Computed values

r2SCAN+rVV10 run on Cs2CaH4 in I4/mmm, #139 finished: average volume per atom = 22.7 Å³/atom
isotropic Eliashberg theory in PBEsol run on Ba2Mg in I4/mmm, #139 finished: superconducting critical temperature T_c from the isotropic Eliashberg equations = 0.2 K
r²SCAN run on KPd2S3 in R-3m, #166 finished: ΔE_f = -0.72 eV atom⁻¹
r²SCAN run on Na2Nb3O6 in P-62m finished: ΔE_f = -2.55 eV atom⁻¹
HSE06 run on TlSmS2 in R-3m, #166 (remark: 4f levels left out) finished: theoretical VBM–CBM gap = 2.15 eV
PBEsol with the coupling to phonons run on 1T-Ta2CS2 in P-3m1, #164 finished: electronic specific heat coefficient γ = 4.11 mJ/(mol K²)
a calculation of effective masses (r2SCAN on HSE06's structure, without spin-orbit coupling) run on LiBa2AgH6 in P4/mmm finished: smallest principal effective mass of holes = 0.17 m0, hole effective mass in the heaviest direction = 0.21 m0, vertical energy spacing from the valence band edge to the next band below = 1.18 eV, smallest splitting between the lowest and next conduction bands near the conduction band minimum = 0.00 eV, minimum splitting between the top two valence bands near the VBM = 1.13 eV
r2SCAN+rVV10 run on KN3 in C2/m, #12 finished: static dielectric constant κ = 5.5 [experiment: KN3 (I4/mcm): static permittivity 6.9]